{"formula": "amorphous HfO2 with 6.7 OH groups/nm²", "case": "Hf atom (in Cl2HHfO; bonded to O and 2 Cl, and to 2 O of the surface) of the adsorbed product of the step O-HfCl3* + H2O → O-HfCl2(OH)* + HCl (earlier: HfCl4 binds at O-H and loses Cl as HCl), adsorbate coverage of 0.84 per nm²", "xc": "PBEsol ΔSCF on r2SCAN+rVV10 geometries", "remark": "its lab check passed, but had no case like this; one small patch, and a learned potential made the glass; its calibration, in a metal, may not carry over; the product may have lower forms; less sure for a transition metal in a compound", "Hf 4f7/2 XPS binding energy referred to the vacuum level of the surface before adsorption and calibrated to a single measured peak [eV]": 20.89}
{"formula": "gallium monophosphide", "case": "substitutional oxygen on the phosphorus site, charge -1, atom: Ga with 1 O at 2.07 Å, 2 P at 2.47 Å and 1 Ga at 2.65 Å, 2.1 Å from the defect", "xc": "r²SCAN", "QTAIM atomic charge of Ga in the ground state [e]": 0.83, "Bader charge difference Δq of Ga (defective minus pristine crystal) [e]": 0.03}
{"formula": "an O vacancy near the interface of HfO2/SiO2 on Si(001)", "case": "1.1 Å into the amorphous HfO2 from interface 2, the first interface of SiO2 with HfO2, at a site bonded to 3 Hf", "xc": "HISS", "remark": "one site in one model; not converged with the cell's size; a lower structure may be missing; the same calculation in HSE06 missed its lab check", "effective correlation energy U for defect charge q = +1 [eV]": -0.02}
{"formula": "pseudomorphic V/Nb(100)", "xc": "GGA-PBEsol", "remark": "the same calculation in r2SCAN+rVV10 missed its lab check on wetting", "formation energy per atom of monolayer 1 relative to the unstrained bulk metal (negative = wetting) [eV]": 0.17, "differential formation energy per atom of monolayer 2 (reference: unstrained bulk metal) [eV]": 0.22, "differential formation energy per atom of monolayer 3 (reference: unstrained bulk metal) [eV]": 0.10, "surface energy change Δγ at 1 ML, with the film metal referenced to its bulk [J m⁻²]": 0.25, "energy change per atom on swapping the first monolayer with the substrate's outermost layer [eV]": -0.09}
{"formula": "8-formula-unit SrTiO3 perovskite supercell with 4 Ca substituted for Sr", "case": "one quasi-random cell, (001) film clamped to the lattice of SrMoO3, space group Pm", "xc": "r2SCAN+rVV10", "remark": "not checked against measurements; the perovskite cell's tilts and polarity may come from its cation order; for one orientation of the dopants", "energy cost of straining the stress-free cell [meV per formula unit]": 40.6}
{"formula": "reaction AlH3(N(CH3)3)* → AlH2(N(CH3)3)* + H* on Al/Sc-terminated Al3Sc(111) precovered with 10.3 Sc per nm²", "case": "periodic surface cell of 1.16 square nanometres", "xc": "harmonic transition-state theory on RPBE//rev-vdW-DF2", "remark": "it may split as it lands; the saddle has no imaginary mode on a rigid slab; may be too fast, as any rise to the separated fragments isn't counted", "log10(k1/s⁻¹), forward step, T = 200 °C": 12.1, "log10(k1/s⁻¹), forward step, T = 300 °C": 12.3, "log10(k1/s⁻¹), forward step, T = 400 °C": 12.4}
{"formula": "tBuNH2 adsorbed on amorphous SiO2 with 4.1 OH per nm²", "case": "molecularly adsorbed at 0.69 per nm²", "xc": "ωB97M-V//r2SCAN+rVV10", "remark": "the same calculation in r2SCAN+rVV10 missed its lab check; one small patch, and a learned potential made the glass; the surface is metastable, as it has a lower form; at best metastable, as a reacted form is lower in r2SCAN+rVV10", "adsorbate binding energy Eb (more negative = stronger binding) [eV]": -1.15}
{"formula": "NiSi(111) surface reaction SiI2N(C(CH3)(NCH(CH3)2))(CH(CH3)2) → SiIN(C(CH3)(NCH(CH3)2))(CH(CH3)2) + I (Ni/Si termination, all species adsorbed)", "xc": "r2SCAN+rVV10//rev-vdW-DF2", "remark": "not checked against measurements; the surface itself rearranges", "reaction energy with each species adsorbed separately [eV]": -0.94}
{"formula": "bixbyite diindium trioxide", "case": "chlorine interstitial defect, in the most stable geometry along its diffusion pathway", "xc": "HSE", "remark": "a rival form or path lies close; not checked against measurements", "lowest principal elastic dipole moment at charge +1 and EF = Ev (positive sign: defect expands the lattice) [eV]": 15.4, "intermediate principal value of the elastic dipole tensor (positive = expansive) for charge state +1, Fermi level at the VBM [eV]": 21.3, "largest principal value of the elastic dipole tensor in charge state +1 with the Fermi level at the VBM (positive for lattice expansion) [eV]": 29.4}
{"formula": "single Li atom on free-standing ML 1H-MoS2 with a pair of nearest-neighbour vacant S columns", "case": "initial adsorption site, periodic layer of 77 atoms per supercell", "xc": "HSE06+rVV10 on r2SCAN+rVV10 geometries", "ε_HOMO relative to E_vac on the atom's side [eV]": -5.66, "E_LUMO vs. vacuum level on the side with the atom [eV]": -4.48}
{"formula": "the gas-phase dissociative electron attachment e⁻ + NiHCl → NiH⁻ + Cl", "xc": "CCSD(T)//ωB97X-D3(BJ)", "remark": "not checked against measurements; a ground state's spin is unsure", "thermochemical reaction threshold ΔE(0 K) [eV]": 2.94}
{"formula": "the gas-phase ion-pair formation e⁻ + SnCpMe3 → SnCpMe2⁺ + CH3⁻ + e⁻", "xc": "PBE0-D3(BJ)//ωB97X-D3(BJ)", "remark": "not checked against measurements", "thermochemical reaction threshold ΔE(0 K) [eV]": 8.74}
{"formula": "HfO2/InP(001) stack (In-terminated substrate)", "case": "O atom (bonded to 4 Hf at 2.08 to 2.24 Å; 4.0 Å into the amorphous HfO2 from the interface) in a stack", "xc": "r2SCAN ΔSCF on HSE06 geometries", "remark": "atoms' shifts narrowly missed their lab check; one small model of the interface", "O 1s binding energy shift relative to the average inside the amorphous HfO2 [eV]": 0.36}
{"formula": "substitutional Cl at the O site in amorphous InGaZnO4 quenched at 3 K/ps", "case": "threefold O site in the pristine host, with Ga at 1.84 Å and In at 2.06 and 2.12 Å", "xc": "DD-PBE0", "remark": "a learned potential made the glass; not checked against measurements; one site in one model; the ion has left its site, so it's more like an interstitial near a neutral vacancy; includes a lasting rearrangement of the glass", "(+/-) thermodynamic transition level below the conduction band edge [eV]": -0.29}
{"formula": "hafnon (hafnium(IV) silicate)", "case": "substitutional germanium on the hafnium site", "xc": "DD-RSH-CAM", "remark": "the carriers may be the host's own; a charge may not be stable", "(2+/0) thermodynamic transition level above the valence band edge [eV]": 1.78, "(2+/0) thermodynamic transition level below the conduction band edge [eV]": 7.08}
{"formula": "gaseous CF3O", "case": "name: trifluoromethoxy radical", "xc": "PBE0-D3(BJ)//ωB97X-D3(BJ)", "remark": "this method's mean absolute error is over its lab check's limit", "electron affinity E(optimized neutral) − E(optimized anion) [eV]": 4.31}
{"formula": "alpha-aluminum(III) oxide", "case": "substitutional carbon on the oxygen site, charge 0, C2 symmetry, local vibrational mode: the only one", "xc": "r²SCAN", "remark": "may lie within the host's longitudinal optical band", "fraction of the mode's kinetic energy localized on the defect's C atom": 0.70, "kinetic energy distribution (KED) fraction for the more strongly contributing of 2 Al atoms located 1.93 Å from the defect C": 0.07, "mode kinetic energy fraction on Al at 1.93 Å from the defect C atom (lower value of 2 such neighbors)": 0.07, "angle of the mode eigenvector to the crystallographic c axis at the defect's carbon atom [deg]": 43}
{"formula": "elementary step CNH* + * → CN* + H* on RuAl(100) with Al termination", "xc": "optB88-vdW//rev-vdW-DF2", "remark": "not checked against measurements", "reaction energy with each species adsorbed separately [eV]": -0.35}
{"formula": "amorphous mixed oxide of indium, gallium and zinc in the atomic proportions 1:1:2", "case": "Zn atom (neighbours O at 1.98, 1.98, 2.00 and 2.27 Å; nearest metal Ga at 2.83 Å; 2.04 Å from the defect) at an O vacancy (charge +1; the missing O was bonded to 1 In and 2 Zn; nearest metals Zn at 2.0 Å, Zn at 2.3 Å, In at 2.3 Å, Ga at 3.3 Å and Ga at 3.5 Å)", "xc": "LAK on r2SCAN geometries", "remark": "a learned potential made the glass; it may ionize in a larger cell; this form is never the stable one in HSE06", "s-channel spin population in the atom's projector augmented-wave sphere [electrons]": 0.013, "p contribution to the atom's net spin in its projector augmented-wave (PAW) sphere [electrons]": 0.004, "spin-up minus spin-down d occupation in the atom's PAW sphere [electrons]": 0.003}
{"formula": "La3Ta2N6", "sg": "I4/mmm", "case": "geometry optimized at the r²SCAN level", "xc": "r²SCAN", "ρλ along the a axis at constant λ [×10⁻¹⁶ Ω m²]": 26.0, "resistivity–mean free path product for transport along c, constant-λ approximation [×10⁻¹⁶ Ω m²]": 632, "resistivity scaling figure of merit ρλ (constant-λ approximation, from orientation-averaged σ) [×10⁻¹⁶ Ω m²]": 38.2}
{"formula": "AlEt3 adsorbed on β-Si3N4(0001) with 6.0 OH and 6.0 NH per nm²", "case": "molecularly adsorbed at 0.67 per nm²", "xc": "r2SCAN+rVV10", "remark": "the surface is metastable, as it has a lower form", "E_def(surface) [eV]": 0.32, "molecular deformation energy on adsorption [eV]": 0.28, "adsorbate-surface interaction energy E_int at the adsorbed geometry [eV]": -1.88, "adsorption energy contribution from nonlocal vdW correlation [eV]": -0.50}
{"formula": "one Li atom on free-standing monolayer 1H-WSe2 with two neighbouring Se vacancies in the upper face", "xc": "rev-vdW-DF2 on r2SCAN+rVV10 geometries", "remark": "the same calculation in r2SCAN+rVV10 missed its lab check", "E_bind at the most favourable binding site, free-atom reference, positive when bound [eV]": 2.24, "energy at the penetration transition state, referenced to the free atom [eV]": 1.55, "energy relative to an adatom on the pristine sheet at its deepest site [eV]": -1.21, "ETS for penetration vs. adatom on the pristine sheet [eV]": 2.58}
{"formula": "SiHCl2 adsorbed on Si-terminated IrSi(011) (axes b < a < c)", "xc": "rev-vdW-DF2", "remark": "some starts fell apart, so it may be short-lived", "Bader net charge Q_ads [e]": 0.33, "adsorbate-induced work function change, one adsorbate per 1.57 nm² [eV]": -0.04, "highest adsorbate normal-mode frequency (harmonic approximation) [cm^-1]": 1524}
{"formula": "12-formula-unit anatase TiO2 cell containing 2 Sc_Ti and 1 oxygen vacancy (V_O)", "case": "stress-free P1 structure, lowest-energy arrangement identified", "xc": "HSE06 on r2SCAN+rVV10 geometries", "remark": "not checked against measurements", "theoretical energy gap [eV]": 4.31}
{"formula": "interstitial O in amorphous In-Ga oxide (In:Ga = 2:1)", "case": "at a site where it rests at charge 0 as a peroxide ion, with O bonded to Ga at 1.86 Å, In at 2.17 Å, and O bonded to In at 2.22 Å, In at 2.52 Å", "xc": "DD-PBE0", "remark": "a learned potential made the glass; not checked against measurements, and a related check on crystals missed; one site in one model; includes a lasting rearrangement of the glass", "(0/2-) thermodynamic transition level below the conduction band edge [eV]": 1.32, "(0/2-) thermodynamic transition level above the valence band edge [eV]": 1.78}
{"formula": "[Y(H2O)8]³⁺(aq) + H2PO4⁻(aq) ⇌ [Y(H2PO4)(H2O)7]²⁺(aq) + H2O", "case": "ligand, in any protonation state: phosphate", "xc": "PBE0-D3(BJ)/SMD//B3LYP-D4 with 12 explicit outer waters", "remark": "the same calculation in ωB97M-V/SMD missed its lab check; the method's mean absolute error on like measurements is 2.2 log units", "log10 of the association constant at 25 °C": 3.9}
{"formula": "wurtzite GaN with Mg on 12.5% of the cation sites and Ge on 12.5% of the cation sites", "case": "stress-free, one quasi-random Ga36Mg6Ge6N48 cell, single domain", "xc": "HSE", "remark": "the same calculation in r2SCAN+rVV10 missed its lab check", "d33 [pm/V]": 3.1, "d31 [pm/V]": -1.5, "d15 [pm/V]": -3.1, "d33,f (clamped film, along c) [pm/V]": 2.32}
{"formula": "zinc-blende GaAs", "sg": "F-43m", "case": "Sn on As's site, charge -1", "xc": "PBEsol (partly with r2SCAN force constants) + T-matrix", "remark": "not checked against measurements; the defect's scattering is probably a little low; a weak resonance can come from the cell's size", "resonance frequency for phonon scattering [THz]": 1.7}
{"formula": "Si3Ge (P-4m2) with Te on 12.5% of the Ge sites (1.5×10²¹ cm⁻³)", "case": "ordered alloy, periodic array of neutral dopants, at the undoped r2SCAN lattice, no spin-orbit coupling", "xc": "TASK on r2SCAN geometries", "remark": "the same calculation in HSE06 missed its lab check", "optical mass m_opt of the unperturbed host bands filled to the same electron concentration [m_0]": 0.455, "unscreened plasma energy of the undoped host in the rigid-band approximation at the same electron concentration [eV]": 3.02}
{"formula": "substrate-free 1L-GaS with one adsorbed S atom", "xc": "rev-vdW-DF2", "remark": "the same atoms are lower as another defect; not checked against measurements", "E_f^0 referenced to α-sulfur [eV]": 1.42, "defect formation energy in the neutral charge state, Ga-rich limit [eV]": 2.70, "defect formation energy in the neutral charge state, S-rich limit [eV]": 1.42}
{"formula": "[TiOF(H2O)4]⁺ dissolved in water", "case": "singlet state, distorted octahedral geometry", "xc": "B3LYP-D4/C-PCM with no outer waters", "internuclear distance between the most positively charged H and the O bonded to it [Å]": 0.972, "ZPE correction [kJ/mol]": 271.5, "coordination number of Ti": 6}
{"formula": "HfO2:Ti (12.5 cat%) in the monoclinic P21/c phase", "case": "film constrained in plane to the (111) net of the polar phase, biaxially strained by -2%, own lowest-energy orientation, alloy modeled by one Hf28Ti4O64 SQS", "xc": "r2SCAN+rVV10", "remark": "the monoclinic phase is strongly distorted", "unit-cell volume per cation site [Å³]": 33.57, "in-plane film stress, averaged over the two in-plane directions (tensile > 0) [GPa]": -4.2}